formula & symmetry & functional & result \\
\hline
Au4GaLa2Si3 & P-4m2 & r2SCAN meta-GGA & imaginary part of the interband dielectric function at 3 eV 13; imaginary part of the interband dielectric function at 5 eV 7.5 \\
Br2Mn & R-3m & r2SCAN+U+rVV10 & CBM effective mass 1.60 m₀ \\
Ba4IrAg & C2/c & r2SCAN meta-GGA & average Bader volume per Ba atom 39.2 Å^3; average Bader volume per Ir atom 47.1 Å^3; average Bader volume per Ag atom 53.8 Å^3 \\
IrRhSi2Zn4 & P-6m2 & r2SCAN meta-GGA & imaginary part of the interband dielectric function at 0.5 eV 10; imaginary part of the interband dielectric function at 0.75 eV 14; imaginary part of the interband dielectric function at 1 eV 8.6; imaginary part of the interband dielectric function at 1.25 eV 8.3; imaginary part of the interband dielectric function at 1.5 eV 8.5; imaginary part of the interband dielectric function at 2 eV 11 \\
Ca5Au4Bi & P4/mmm & r2SCAN meta-GGA & energy width ΔE of the hyperbolic window 0.00 eV; absorptive part ε_2 of the interband dielectric function averaged from 800 to 2500 nm 16 \\
CPtSc3 & Imma & r2SCAN meta-GGA & Sc-3d N(E_F) per eV per Sc atom 1.04; Pt-5d N(E_F) per eV per Pt atom 0.16; C-2p N(E_F) per eV per C atom 0.14 \\
In3KS5 & C2/m & r2SCAN meta-GGA & K 3p orbital occupancy per atom 6.0; potassium 3p band centre (filled states only, valence band top at zero) -13.19 eV; In 5s orbital occupancy per atom 0.9; indium 5s band centre (filled states only, valence band top at zero) -5.60 eV; In 5p orbital occupancy per atom 1.5; S 3p orbital occupancy per atom 4.7 \\
Cs4MnS4 & P42/nmc & r2SCAN+rVV10 & formation enthalpy -1.22 eV/atom \\